Simulation summary

3R-AlAgO2 (-0.75% uniaxial strain along [11-20]) was studied in HSE06+BSE, where its median energy of the optical transitions equals 5.324 eV. Within rev-vdW-DF2, CdI2-type SiS2 (P-3m1) is found to have a median energy of the optical transitions of 6.136 eV. Within GW (G0W0@HSE06), SiC2N4 (Pn-3m) (+1.2% biaxial strain in the (111) plane) is found to have a median energy of the optical transitions of 9.949 eV. Within DD-RSH-CAM, 2H-WTe2 (P63/mmc) (at 2 GPa) is found to have a median energy of the optical transitions of 3.959 eV. Within GGA-PBEsol, CsTaSb2O8 (C2/m) (on the lattice of CsTaAs2O8) is found to have a median energy of the optical transitions of 6.950 eV. Within MS0, the gold niobium sulfide AuNbS3 (P2_1/m) is found to have a median energy of the optical transitions of 3.158 eV. SnAg2SrS3Se (P2_1) was studied in HSE, where its median energy of the optical transitions equals 5.989 eV. Within MS1, the magnesium gallium tin nitride MgGa2SnN4 (Amm2) is found to have a median energy of the optical transitions of 6.353 eV. monoclinic TaBiBa2O6 (+1.5% uniaxial strain along [001], other dimensions held) was studied in TASK, where its median energy of the optical transitions equals 8.105 eV. GaSbO4 (P2/c) was studied in r²SCAN, where its median energy of the optical transitions equals 9.983 eV. Tl3TeO3F3 (R3) was studied in AK13, where its median energy of the optical transitions equals 8.476 eV. Within LAK, BeCu2GeS4 (I-4) is found to have a median energy of the optical transitions of 6.086 eV. Within r²SCAN, the sodium calcium phosphide NaCaP (F-43m) is found to have a median energy of the optical transitions of 4.556 eV. Within mBEEF, BeZn3TeS3 (R3m) is found to have a median energy of the optical transitions of 6.497 eV. LiRbGeF6 (P312) (+1% biaxial strain in the (11-20) plane) was studied in HSE06+BSE, where its median energy of the optical transitions equals 13.93 eV. AlB2P3 (P6_3mc) was studied in r²SCAN, where its median energy of the optical transitions equals 5.604 eV.